Computed values

## Mn2NiCuBi2 (P-4m2)
SevenNet-0 (machine-learned potential) results
enthalpy of formation: 0.14 eV/atom

## ordered In0.5Al0.5N (P3m1, #156)
DFT (PBE) results
cell length a: 3.336 Å
c lattice constant: 5.494 Å
D_calc: 5.324 g/cm³
avg. NN distance r_NN: 1.969 Å
mean separation ⟨d⟩ between aluminum and its 4 closest neighbors: 1.973 Å